First-principles data

formula	case	theory	remark	site-projected s spin magnetisation (PAW sphere) [electrons]
a-InGaZnO4 (cooling rate 3 K/ps)	H atom (neighbours Zn at 1.65 Å (which has 3 O), Zn at 1.95 Å (5 O); nearest O at 2.69 and 2.78 Å) at an O vacancy holding one H (charge 0; as H on metal; the missing O was bonded to 1 In, 1 Ga and 1 Zn; nearest metals Ga at 2.0 Å, In at 2.0 Å, Zn at 2.1 Å, Zn at 2.8 Å and Ga at 3.0 Å)	DFT (r2SCAN)	a learned potential made the glass; it may ionize in a larger cell; this form is never the stable one in HSE06	0.038